First-principles data

GGA-PBE run on Zr2N2S (space group No. 194) finished: heat of formation = -1.8 eV per atom